First-principles data

Crystal; Theory; DD-r²SCANH E_g(min. direct) − E_g(fundamental) [eV]
schafarzikite-type zinc antimonite; DD-r²SCANH with spin-orbit coupling; 0.03